Computed values

Q: What does r2SCAN give for TaAlZnO5 (space group Cc, No. 9)?
A: The compression modulus is 167 GPa.

Task: estimate the r2SCAN result for Sr2Pb5Cu2S8 (space group Cccm).
Answer: magnetic moment 0.00 μ_B/atom

Task: estimate the r2SCAN result for CuZn2GaTe4 (space group Pmn21).
Answer: ρ 5.75 g/cm³, energy relative to the most stable decomposition products 12 meV per atom and atomization energy per atom 2.79 eV per atom

Q: What does r2SCAN+rVV10 give for In2S3 (space group Cmc2_1, No. 36)?
A: The magnetic moment is 0.00 μ_B/atom.

Task: estimate the HSE06 result for CuCsP2S6 (space group I4/mcm, No. 140).
Answer: calculated electronic band gap 2.38 eV

Task: estimate the r2SCAN+rVV10 result for NaCaSb (space group F-43m).
Answer: magnetic moment 0.00 μ_B/atom

Task: estimate the r2SCAN result for the Re2V (101) surface (space group I4/mmm, No. 139).
Answer: specific surface energy 3.71 J/m^2

Q: What does r2SCAN give for Ta24BeBa5O66 (space group P3, No. 143)?
A: The formation energy from the elements is -3.15 eV per atom.

Task: estimate the r2SCAN result for the ZnGaO4B (210) surface (space group Pnma, No. 62).
Answer: specific surface energy 0.74 J/m^2

Q: What does r2SCAN+rVV10 give for the Zr6FeBr12 (11-20) surface (space group R-3, No. 148)?
A: The specific surface energy is 0.22 J/m^2.

Q: What does r2SCAN give for the (111) surface of L12 TiCo3 (space group Pm-3m) (slab: large)?
A: The r²SCAN adsorption energy of H is -0.90 eV, the r²SCAN adsorption energy of N is -1.07 eV and the r²SCAN adsorption energy difference ΔE_H* − ΔE_N* is 0.18 eV.

Q: What does r2SCAN give for In3AuRh (space group P3m1, No. 156)?
A: The modulus of rigidity (G) is 42 GPa and the Young's modulus is 112 GPa.